[TPSS] PbSiGe2 [Pmm2], -1.6% uniaxial strain along [100]: near-Fermi-level density of states (DOS, window half-width ≈ 0.2 eV) = 0.079 states/eV per atom
[optB88-vdW] gold dioxide [Fmmm], +3% biaxial strain in the (001) plane: near-Fermi-level density of states (DOS, window half-width ≈ 0.2 eV) = 0.866 states/eV per atom, ⟨vF⟩ = 2.390 10⁵ m/s
[DFT (PBEsol)] PdPtNi6 [Pmm2], spins ferromagnetic: near-Fermi-level density of states (DOS, window half-width ≈ 0.2 eV) = 1.827 states/eV per atom, spin polarisation in the vicinity of the Fermi level = -78.66 %, maximum atom-resolved spin moment = 0.707 Bohr magnetons
[DFT (PBE)] Pt4Zn3Ga3 [P2/m]: near-Fermi-level density of states (DOS, window half-width ≈ 0.2 eV) = 0.371 states/eV per atom
[DFT (PBEsol)] GeZn3O4 [P4/mmm], on the lattice of CdZn3O4: near-Fermi-level density of states (DOS, window half-width ≈ 0.2 eV) = 0.066 states/eV per atom
[DFT (PBEsol)] SrNb2C2 [P2/m], -2% biaxial strain in the (010) plane: near-Fermi-level density of states (DOS, window half-width ≈ 0.2 eV) = 0.468 states/eV per atom, ΔE vs. the undeformed cell = 12.22 meV/atom, average in-plane stress (σxx + σyy)/2 (tensile > 0) = -6.006 GPa
[DFT (PBEsol)] BaNiSTe [Pmm2]: near-Fermi-level density of states (DOS, window half-width ≈ 0.2 eV) = 0.593 states/eV per atom
[DFT (PBEsol)] CrFeCoAg [F-43m], on the lattice of CrFeCoZn (remark: doubtful): near-Fermi-level density of states (DOS, window half-width ≈ 0.2 eV) = 1.667 states/eV per atom, spin polarisation in the vicinity of the Fermi level = 34.86 %
[vdW-DF] delafossite PtCoO2 (remark: doubtful): near-Fermi-level density of states (DOS, window half-width ≈ 0.2 eV) = 0.175 states/eV per atom, ⟨vF⟩ = 5.812 10⁵ m/s
[DFT (PBE)] Cr3Nb2N5 [R-3m], at 3 GPa: near-Fermi-level density of states (DOS, window half-width ≈ 0.2 eV) = 0.399 states/eV per atom, spin polarisation in the vicinity of the Fermi level = -9.80 %, maximum atom-resolved spin moment = 2.331 Bohr magnetons
[DFT (PBEsol)] MnFePtPd5 [Pmmm], on the lattice of MnFePtNi5: near-Fermi-level density of states (DOS, window half-width ≈ 0.2 eV) = 0.684 states/eV per atom, spin polarisation in the vicinity of the Fermi level = -4.18 %, maximum atom-resolved spin moment = 3.502 Bohr magnetons
[DFT (PBEsol)] HfWSe5 [I4mm], at 2 GPa: near-Fermi-level density of states (DOS, window half-width ≈ 0.2 eV) = 0.557 states/eV per atom
[WC] titanium oxybromide, two-dimensional crystal: near-Fermi-level density of states (DOS, window half-width ≈ 0.2 eV) = 0.511 states/eV per atom
[r2SCAN+rVV10] WNbCSi [R3m]: near-Fermi-level density of states (DOS, window half-width ≈ 0.2 eV) = 0.756 states/eV per atom, ⟨vF⟩ = 4.007 10⁵ m/s
[rev-vdW-DF2] BiTaSe4 [P-6m2], +3% biaxial strain in the (0001) plane, other dimensions held: near-Fermi-level density of states (DOS, window half-width ≈ 0.2 eV) = 0.819 states/eV per atom
[DFT-LDA] NbWCo6 [P-6m2], spins alternating (0001) planes: near-Fermi-level density of states (DOS, window half-width ≈ 0.2 eV) = 1.039 states/eV per atom, maximum atom-resolved spin moment = 0.001 Bohr magnetons
[DFT-LDA] Fe3Al [Fm-3m]: near-Fermi-level density of states (DOS, window half-width ≈ 0.2 eV) = 1.025 states/eV per atom, ⟨vF⟩ = 2.080 10⁵ m/s, spin polarisation in the vicinity of the Fermi level = -3.84 %, maximum atom-resolved spin moment = 2.237 Bohr magnetons; vs experiment: ordered moment 1.46 μB (D03, for Fe, Fe1 site)
[DFT-LDA] ZrSi3 [I4/mmm]: near-Fermi-level density of states (DOS, window half-width ≈ 0.2 eV) = 0.501 states/eV per atom
[DFT-LDA] rock-salt indium monotelluride, +1% biaxial strain in the (001) plane, other dimensions held: near-Fermi-level density of states (DOS, window half-width ≈ 0.2 eV) = 0.438 states/eV per atom, ΔE vs. the undeformed cell = 1.661 meV/atom, average in-plane stress (σxx + σyy)/2 (tensile > 0) = 1.208 GPa
[DFT (PBE)] GeTi2C2Sn [P3m1]: near-Fermi-level density of states (DOS, window half-width ≈ 0.2 eV) = 0.445 states/eV per atom
[revPBE+D3(BJ)] Li3SeS2 [P4/mmm]: near-Fermi-level density of states (DOS, window half-width ≈ 0.2 eV) = 0.311 states/eV per atom
[DFT-LDA] AlB2-type lutetium diboride, -1% biaxial strain in the (0001) plane: near-Fermi-level density of states (DOS, window half-width ≈ 0.2 eV) = 0.303 states/eV per atom, ⟨vF⟩ = 6.759 10⁵ m/s
[DFT (PBE)] iron platinum [Pm-3m] (remark: not the ground state): near-Fermi-level density of states (DOS, window half-width ≈ 0.2 eV) = 1.340 states/eV per atom, spin polarisation in the vicinity of the Fermi level = -81.30 %, maximum atom-resolved spin moment = 3.021 Bohr magnetons; vs experiment: FePt (CuAuI type, P4/mmm): ordered moment 2.8 μB (for Fe, 300 K, atomically ordered)
[DFT (r2SCAN)] TaWTe4 [P-6m2]: near-Fermi-level density of states (DOS, window half-width ≈ 0.2 eV) = 0.482 states/eV per atom